Computed values

We ran PBEsol on barium tetragermanate in No. 150 (under biaxial strain of -0.8% in the (11-20) plane) and found that its static dielectric constant ε_0 is 12.